Compound & Case & Method & Zero-point correction to the co-adsorption energy of both molecules before reaction [eV] & Zero-point correction to the reaction energy (from the separated reactants to the separated products) [eV] \\
\hline
silanol-terminated SiO₂(101) in the α-cristobalite structure, α_OH = 4.9 OH/nm² (single silanols only) & reaction O-SbCl2* + H2O + H2O → O-SbCl(OH)* + HCl + H2O (co-reactant's ligand exchange; following O-H* + SbCl3 → O-SbCl2* + HCl; the grafted Sb is bonded to one O of the surface), slab model with a 1.63 nm² lateral cell & r2SCAN+rVV10 & 0.22 & -0.06 \\